With rev-vdW-DF2, we obtain for MoOCl4 on a (2×2)-O overlayer at hcp hollows on Ru(0001), θ_O = 1/4 ML (undissociated, 0.99 molecules/nm²) (remark: at best metastable, as a reacted form is lower in r2SCAN+rVV10) a shortest bond from adsorbate Mo to surface O of 2.07 Å.